formula & symmetry & case & functional & result & experimental value \\
\hline
GaSc$_2$P$_3$ & No. 187 & - & DFT (PBEsol) & volume 18.0 Å3/atom & - \\
CdCa$_3$O$_4$ & No. 65 & - & HSE06@PBE & calculated minimum vertical band gap 4.550 eV & - \\
PbSiCTe & No. 160 & at 2 GPa & MACE-MPA-0 (machine-learned potential) & volume 25.5 Å3/atom & - \\
Al$_2$GaIn$_2$P$_5$ & No. 8 & - & MACE-MPA-0 (machine-learned potential) & VRH shear modulus G 38.21 GPa; aggregate Young's modulus Y (VRH) 99.33 GPa; ν (Hill average) 0.300; H$_V$ (empirical estimate) 5.769 GPa; longitudinal sound speed in the polycrystalline material 6.035 km s⁻¹; transverse sound velocity v$_t$ of the polycrystalline aggregate 3.226 km s⁻¹ & - \\
Al$_3$AsSb$_2$ & No. 156 & - & GW (G0W0@LDA) & calculated band gap 0.77 eV & - \\
zinc-blende HgSe & F-43m & +2.4% biaxial strain in the (111) plane & Stillinger-Weber (force field) & ΔE vs. the undeformed cell 8.423 meV/atom; average in-plane stress (σ$_{xx}$ + σ$_{yy}$)/2 (tensile > 0) 1.961 GPa & - \\
In4GaP5 & Imm2 & +3% uniaxial strain along [001], other dimensions held & PBE+D3(BJ) & calculated minimum vertical band gap 0.554 eV & unstrained Ga0.2In0.8P (alloy, F-43m): band gap 1.54 eV (single crystal, 300 K, direct, absorption) \\
Pb$_6$OTe$_5$ & No. 12 & - & SevenNet-0 (machine-learned potential) & enthalpy of formation -0.46 eV/atom & - \\